First-principles data

Crystal, Symmetry, Functional, Calculated smallest direct gap [eV]
BaAg2S2, P-3m1, PBEsol, 0.715